Calculations on the gas-phase reaction of RuCl2(CO)2 with HI giving the oxidative-addition product RuHCl2I(CO)2 with PBE0-D3(BJ) on a saddle from the learned potential OrbMol-v2 (remark: not checked against measurements; DFT didn't confirm this saddle) yield an electronic energy of the transition state for step 2 of 2 on the singlet pathway relative to the separated reactants of 37.6 kJ/mol.